DFT results

| crystal | symmetry | system | method | surface energy σ [J m⁻²] |
|---|---|---|---|---|
| RhIrP | Pnma | (001) surface | DFT (r2SCAN) | 1.60 |
| Ti$_{2}$Zr$_{2}$Al$_{2}$Se$_{4}$S$_{7}$ | P$\bar{3}$m1 | (0001) slab | vdW-DF3-opt2 | 0.15 |
| Ca2HfO4 | P4122 | (100) surface | DFT (r2SCAN) | 1.25 |
| MgAuAl intermetallic | F$\bar{4}$3m | (110) slab | DFT (r2SCAN) | 1.02 |
| neodymium copper indium sulfide Nd$_{2}$CuInS$_{5}$ | Pnma | (203) slab | DFT (r2SCAN) | 0.82 |
| thulium aluminum germanide TmAl$_{2}$Ge$_{2}$ | P4/nmm | (101) slab | DFT (r2SCAN) | 0.49 |
| CaSmAlSiO6 | R3 | (01-15) surface | DFT (r2SCAN) | 1.42 |
| iron(II) nitrate | P2$_{1}$/c | (110) slab | r2SCAN+U+rVV10 | 0.42 |
| CoNiAl$_{2}$ intermetallic | Fm$\bar{3}$m | (111) slab | DFT (r2SCAN) | 2.50 |
| aluminum phosphide | Pbam | (010) slab | DFT (r2SCAN) | 0.45 |
| Al$_{4}$ZnSiAs$_{6}$ | I$\bar{4}$2d | (110) slab | DFT (r2SCAN) | 0.82 |
| tin diselenide | C2/m | (001) slab | r2SCAN+rVV10 | 0.21 |